Computed values

Crystal; Symmetry; Functional; Atomic volume [Å³/atom]
CoMnTa2Te4; Pmn2_1; r²SCAN+rVV10; 23.5